{"formula": "LiCaPb", "sg": "#187", "xc": "r²SCAN", "real part of the relative permittivity at 633 nm": 5.6, "absorptive part ε_2 of the complex permittivity for 633 nm light": 13}
{"formula": "Ca2Au3", "sg": "#71", "xc": "r²SCAN", "real part of the relative permittivity at 633 nm": -11, "absorptive part ε_2 of the complex permittivity for 633 nm light": 12}
{"formula": "Sr2Ag3Au2", "sg": "C2/m", "xc": "r²SCAN", "real part of the relative permittivity at 633 nm": -10, "absorptive part ε_2 of the complex permittivity for 633 nm light": 13}
{"formula": "TiAuGa", "sg": "#194", "xc": "r²SCAN", "real part of the relative permittivity at 633 nm": 6.7, "absorptive part ε_2 of the complex permittivity for 633 nm light": 22}
{"formula": "PaSc2Os3", "sg": "#164", "xc": "r²SCAN", "real part of the relative permittivity at 633 nm": 9.9, "absorptive part ε_2 of the complex permittivity for 633 nm light": 23}
{"formula": "CaZn2Ge2", "sg": "#12", "xc": "r²SCAN", "real part of the relative permittivity at 633 nm": 9.6, "absorptive part ε_2 of the complex permittivity for 633 nm light": 30}
{"formula": "La4S2Br3", "sg": "#164", "xc": "r²SCAN+rVV10", "real part of the relative permittivity at 633 nm": -4.3, "absorptive part ε_2 of the complex permittivity for 633 nm light": 3.0}
{"formula": "Sr2Au4Ge3Si", "sg": "P-4m2", "xc": "r²SCAN", "real part of the relative permittivity at 633 nm": -5.0, "absorptive part ε_2 of the complex permittivity for 633 nm light": 12}
{"formula": "Ca2PdAl3", "sg": "P63/mmc", "xc": "r²SCAN", "real part of the relative permittivity at 633 nm": -5.3, "absorptive part ε_2 of the complex permittivity for 633 nm light": 17}
{"formula": "MgPt3Ga3", "sg": "#148", "xc": "r²SCAN", "real part of the relative permittivity at 633 nm": 2.1, "absorptive part ε_2 of the complex permittivity for 633 nm light": 27}
{"formula": "Pd4Ge", "sg": "#65", "xc": "r²SCAN", "real part of the relative permittivity at 633 nm": -3.5, "absorptive part ε_2 of the complex permittivity for 633 nm light": 18}
{"formula": "La3Ag2In7", "sg": "#166", "xc": "r²SCAN", "real part of the relative permittivity at 633 nm": -3.1, "absorptive part ε_2 of the complex permittivity for 633 nm light": 28}
{"formula": "Y2AsS", "sg": "#166", "xc": "r²SCAN", "real part of the relative permittivity at 633 nm": 2.9, "absorptive part ε_2 of the complex permittivity for 633 nm light": 1.0}
{"formula": "WNiPt6", "sg": "#139", "xc": "r²SCAN", "real part of the relative permittivity at 633 nm": -11, "absorptive part ε_2 of the complex permittivity for 633 nm light": 32}
{"formula": "Nb4AlSnC2", "sg": "P-6m2", "xc": "r²SCAN", "real part of the relative permittivity at 633 nm": 3.9, "absorptive part ε_2 of the complex permittivity for 633 nm light": 17}
{"formula": "Ti8Sb", "sg": "#139", "xc": "r²SCAN", "real part of the relative permittivity at 633 nm": -2.9, "absorptive part ε_2 of the complex permittivity for 633 nm light": 19}